Task: estimate the PBE+D3(BJ) result for VPt₃Se₈ [P3̄m1] (-1% uniaxial strain along [1-100]).
Answer: electronic DOS in a window of about ±0.4 eV centered on the Fermi energy 0.382 states/eV per atom, spin polarisation of the electronic states near the Fermi level 42.50 %, largest single-site spin moment (m_max) 1.570 Bohr magnetons, strain energy Es 0.713 meV atom⁻¹ and uniaxial stress (tension positive) -1.026 GPa

Task: estimate the DFT-PBEsol result for MoPd₂NiGe₂ [P4̄m2] (-2.4% biaxial strain in the (100) plane) (remark: doubtful: the cells may differ in a second way, such as a distortion that only some of them made, so their differences needn't come from the stated change).
Answer: electronic DOS in a window of about ±0.2 eV centered on the Fermi energy 1.014 states/eV per atom and strain energy Es 5.458 meV atom⁻¹

Task: estimate the DFT-PBEsol result for a free-standing 2D crystal of ZrSnSe₄.
Answer: E_vac − EF 5.8 eV

Task: estimate the DFT-r2SCAN result for LuTaO₄ [Pmn2₁].
Answer: average electron effective mass 1.03 mₑ

Q: What does DFT-PBEsol give for Cu5Pt3 [P-6m2] (remark: doubtful)?
A: The electronic DOS in a window of about ±0.2 eV centered on the Fermi energy is 0.415 states/eV per atom.

Task: estimate the DFT (LDA) result for RbInCuN₂ [P4̄m2].
Answer: magnetic moment per atom 0.2 μ_B/atom

Q: What does MACE-MPA-0 (machine-learned potential) give for Fe₇Co₅Ni₂ [P2/m] (+2% uniaxial strain along [001])?
A: The volume is 12 Å3/atom.

Q: What does DFT-PBE give for LuGaSn [Imma] (at 3 GPa)?
A: The longest Sn bond length in the first coordination shell is 3.454 Å and the ΔV/V is -5.374 %.

Q: What does PET-OMat-S (machine-learned potential) give for Ag3AuIn4N4I4 [C2] (+1.2% uniaxial strain along [010])?
A: The volume is 25 Å3/atom.

Task: estimate the DFT-PBEsol result for ordered Sn₀.₂₅Ge₀.₆₂₅Si₀.₁₂₅ [R3m].
Answer: electronic DOS in a window of about ±0.2 eV centered on the Fermi energy 0.153 states/eV per atom

Task: estimate the DFT-PBEsol result for Pb₃HgTaP₄ [P4̄3m] (at 8 GPa).
Answer: electronic DOS in a window of about ±0.2 eV centered on the Fermi energy 0.430 states/eV per atom

Q: What does DFT-r2SCAN give for GaSb [R3̄m] (at 2 GPa)?
A: The electronic DOS in a window of about ±0.2 eV centered on the Fermi energy is 0.487 states/eV per atom and the avg. Fermi velocity vF is 13.54 10⁵ m/s.

Q: What does rev-vdW-DF2 give for TiNiSi₄ [F222] (at 20 GPa)?
A: The volume is 12 Å3/atom.

Task: estimate the MACE-MPA-0 (machine-learned potential) result for YAl₃O₆ [C2/m] (-1.5% biaxial strain in the (001) plane).
Answer: volume 11 Å3/atom

Q: What does DFT-PBEsol give for Sn2GeSiO8 [I-4] (remark: doubtful)?
A: The hole conductivity effective mass (directional harmonic mean) is 8.650 mₑ.

Task: estimate the MACE-MPA-0 (machine-learned potential) result for Ba₂PbSnO₆ [C2/m].
Answer: bulk modulus K 117 GPa

Q: What does DFT (LDA) give for La2AgPbSb4 [P-4m2]?
A: The volume is 27 Å3/atom.

Task: estimate the MACE-MPA-0 (machine-learned potential) result for ZnPbPAs [P3m1].
Answer: Voigt–Reuss–Hill shear modulus 13.69 GPa, Hill-averaged Young's modulus 35.50 GPa, elastic stiffness coefficient c11 89.23 GPa, elastic stiffness coefficient c12 37.77 GPa, elastic stiffness coefficient c13 13.41 GPa and elastic stiffness coefficient c33 22.93 GPa

Q: What does PBE+D3(BJ) give for LiLaPCl [R3m] (on the lattice of LiDyPCl)?
A: The average nearest-neighbour interatomic distance is 2.659 Å and the average of the 6 shortest interatomic distances from the La site is 2.861 Å.

Q: What does DFT (LDA) give for HgZnSSe [P3m1]?
A: The volume is 23 Å3/atom.

Task: estimate the BLYP result for ordered NbAs₀.₂₅P₀.₇₅ [C2] (+1% uniaxial strain along [010]) (remark: doubtful).
Answer: electronic DOS in a window of about ±0.2 eV centered on the Fermi energy 0.157 states/eV per atom

Q: What does DFT (LDA) give for SbWAs3 [R-3c] (remark: doubtful: it includes the strain energy of another functional's geometry)?
A: The ΔHf is 0.2 eV/atom.

Q: What does DFT-PBE give for ZrVN2 [P3m1] (on the lattice of NbVN2)?
A: The electronic DOS in a window of about ±0.2 eV centered on the Fermi energy is 0.750 states/eV per atom, the avg. Fermi velocity vF is 2.595 10⁵ m/s, the orientationally averaged unscreened plasma frequency is 3.723 eV, the Drude ħω_p (ab-plane component) is 3.020 eV, the c-axis Drude plasma frequency is 4.832 eV and the ρ0λ averaged over transport directions is 11.15 10⁻¹⁶ Ω m².

Task: estimate the DFT-PBEsol result for Hf₂CO [R3̄m].
Answer: lattice parameter a 3.234 Å, c-axis length 15.91 Å, theoretical density 13.31 g/cm3 and average nearest-neighbour interatomic distance 2.261 Å